We ran PET-OMat-S (machine-learned potential) on Mo$_{3}$ZrTe$_{8}$ in Pm (remark: doubtful: it includes the strain energy of another functional's geometry) and found that its E$_{f}$ is -0.3 eV/atom.

When La2Ir2Ga3Sb3 in Cm is calculated with PET-MAD-S 1.6 (machine-learned potential), the E$_{f}$ is -0.7 eV/atom.

When In$_{2}$Sc$_{3}$N$_{5}$ in Immm is calculated with DFT (PBE) (remark: doubtful: it includes the strain energy of another functional's geometry), the E$_{f}$ is -1.0 eV/atom.

We ran DFT (r2SCAN) on MoWO$_{6}$ in P42$_{1}$2 (remark: doubtful: it includes the strain energy of another functional's geometry) and found that its E$_{f}$ is -2.2 eV/atom.

We ran DFT (r2SCAN) on AlTaTiC in P-6m2 (remark: doubtful: it includes the strain energy of another functional's geometry) and found that its E$_{f}$ is -0.8 eV/atom.

We ran MACE-MPA-0 (machine-learned potential) on Ga5NSb4 in Imm2 and found that its E$_{f}$ is -0.1 eV/atom.

When Pb2ZrTiO6 in P4mm is calculated with DFT (LDA), the E$_{f}$ is -2.8 eV/atom.

When Hg2SeTe in P4/mmm is calculated with MACE-MPA-0 (machine-learned potential), the E$_{f}$ is 0.0 eV/atom.

When L12 Fe$_{3}$Pd (FM spin arrangement) is calculated with r2SCAN+rVV10 (remark: doubtful: it includes the strain energy of another functional's geometry), the E$_{f}$ is 0.0 eV/atom.

When In4TeSe2S in Fmm2 is calculated with LAK (remark: doubtful: it includes the strain energy of another functional's geometry), the E$_{f}$ is -0.6 eV/atom.

When hexagonal GeSb$_{2}$Te$_{4}$ in R-3m is calculated with rev-vdW-DF2, the E$_{f}$ is 0.0 eV/atom. Experiment gives it a formation enthalpy of -79.14 kJ/mol (layered tetradymite-like, 298 K, silver-saturated, extrapolated from 455-505 K, EMF of galvanic cells).

When Zr4MgAlC2 in P-6m2 is calculated with DFT (PBE), the E$_{f}$ is -0.6 eV/atom.

We ran WC on AlSc$_{2}$YN$_{4}$ in Fmmm (remark: doubtful: it includes the strain energy of another functional's geometry) and found that its E$_{f}$ is -1.9 eV/atom.

When Si$_{2}$CO$_{6}$ in C2 is calculated with DFT (r2SCAN), the E$_{f}$ is -2.3 eV/atom.

When Sc$_{4}$CdZnO$_{8}$ in F-43m is calculated with DFT (LDA) (remark: doubtful: it includes the strain energy of another functional's geometry), the E$_{f}$ is -3.3 eV/atom.

We ran DFT (PBE) on Sn$_{2}$Cu$_{3}$Ni$_{3}$ in Pm (remark: doubtful: it includes the strain energy of another functional's geometry) and found that its E$_{f}$ is 0.0 eV/atom.